formula & space group & case & theory & remark & result \\
\hline
Heusler ZrNi$_2$Ga & - & (110) surface, 6.4 Å film & r²SCAN+SOC & doubtful & electronic density of states near the Fermi level (within about 0.2 eV) 0.506 states/eV per atom \\
monoclinic Mn$_2$Ni$_4$Zn$_3$ & C2/m & (110) surface, 9.9 Å film & DFT-LDA & - & electronic density of states near the Fermi level (within about 0.2 eV) 0.591 states/eV per atom; spin polarisation near the Fermi level -12.34 %; highest spin moment of any atom 3.874 Bohr magnetons \\
TaMo & C2/m & (100) surface, 15.9 Å film & HSE06 hybrid DFT & doubtful & electronic density of states near the Fermi level (within about 0.2 eV) 0.476 states/eV per atom \\
hexagonal CaVGe$_3$ & P6$_3$/mmc & (10$\bar{1}$0) surface, 21.3 Å film & HSE06 hybrid DFT & - & electronic density of states near the Fermi level (within about 0.2 eV) 0.245 states/eV per atom \\